First-principles data

## CaMg₂S₃ (No. 164)
PET-OMat-S+D3(BJ) (machine-learned potential) results
formation energy: -1.83 eV per atom

## ZnAsP (No. 24)
PET-OMAD-S (machine-learned potential) results
formation energy: -0.09 eV per atom